First-principles data

## AcLaTl2Te3Se (C2/m), +0.5% biaxial strain in the (001) plane
GGA-PBEsol results
electron band mass: 0.67 m_e

## C6H12N2S4Sn (C2/c, #15)
HSE06 hybrid DFT results
electron band mass: 2.15 m_e

## Al4 As5 In2 P1 (P3m1, #156)
optB88-vdW results
electron band mass: 0.09 m_e

## K2AcBiS4 (P2/m)
r2SCAN meta-GGA results
remark: doubtful
electron band mass: 0.43 m_e